Q: What does DFT (r2SCAN) give for trigonal Al₆Cu₃Pt in P3m1 (-1.2% (0001) biaxial strain)?
A: The out-of-plane strain normal to (0001) is 0.561 %.

Task: estimate the DFT (r2SCAN) result for cubic molybdenum in Im3̄m ([001] axis strained uniaxially by +1.2%).
Answer: volumetric mass density 10.10 g cm⁻³, average nearest-neighbour interatomic distance 2.737 angstrom, shortest Mo–neighbor distance in the first coordination shell 2.737 angstrom, d_max from Mo to its first coordination shell 2.737 angstrom and mean ε_trans -0.277 %
In the lab, unstrained Mo (bcc, Im-3m) shows a density of 10.2 g/cm³ (298 K).

Q: What does DFT (PBEsol) give for trigonal Ba₂H₃Br in P3̄m1?
A: The ΔHf is -1.06 eV atom⁻¹.

Task: estimate the r²SCAN+D3(BJ) result for InSbH6 in Fm-3m.
Answer: density of states N(E) averaged over approximately EF ± 0.2 eV 0.115 states/eV per atom

Q: What does hybrid DFT (HSE06) give for trigonal PbInScCl₆ in P312 ([0001] axis strained uniaxially by +1.5%)?
A: The calculated minimum vertical band gap is 4.475 eV.

Q: What does DFT-LDA give for HfZr2S3Se3 in R3 (remark: doubtful: it includes the strain energy of another functional's geometry)?
A: The ΔHf is -1.51 eV atom⁻¹.

Task: estimate the DFT (r2SCAN) result for double perovskite Ba2CdWO6 in Fm-3m.
Answer: volume per atom 14.7 Å^3/atom

Q: What does WC give for SiC2N4 in Pn-3m (+3% biaxial strain in the (001) plane, other dimensions held) (remark: doubtful)?
A: The electron band mass is 1.21 m_0.

Q: What does hybrid DFT (HSE06) give for rhombohedral H₄MnSb₃NS₆ in R3?
A: The ΔHf is -0.42 eV atom⁻¹.

Task: estimate the SCAN result for FeAlSn in I4mm.
Answer: density of states N(E) averaged over approximately EF ± 0.2 eV 0.173 states/eV per atom, average band velocity magnitude at EF 6.406 10⁵ m/s, DOS spin polarization near EF 96.92 % and maximum spin magnetic moment on a single atom 1.312 Bohr magnetons

Task: estimate the AM05 result for Au3Ni4 in C2/m (spins alternating (010) planes).
Answer: calculated band gap 0.00 eV

Q: What does hybrid DFT (HSE06) give for orthorhombic AgKO₂ in Pmmm?
A: The volume per atom is 16.1 Å^3/atom.

Q: What does DFT (r2SCAN) give for Zr₂GeC MAX phase?
A: The length of lattice vector a is 3.342 angstrom, the c is 13.69 angstrom, the volumetric mass density is 6.696 g cm⁻³ and the average nearest-neighbour interatomic distance is 2.456 angstrom.

Task: estimate the DFT-LDA result for rhombohedral PbCu₆ in R3̄m.
Answer: volume per atom 13.2 Å^3/atom

Task: estimate the DFT (PBEsol) result for tetragonal dihafnium silicide in I4/mcm.
Answer: volume per atom 18.1 Å^3/atom

Q: What does DFT (PBEsol) give for orthorhombic Cu₂LuMg in Amm2 (remark: without LO-TO splitting)?
A: The highest optical phonon frequency at Γ is 231 cm⁻¹.